the gas-phase dissociation ZnEt2(py) → ZnEt(py) + C2H5, py: pyridine; r²SCAN-D4//ωB97X-D3(BJ) (remark: not checked against measurements); bond dissociation energy at 0 K: 2.39 eV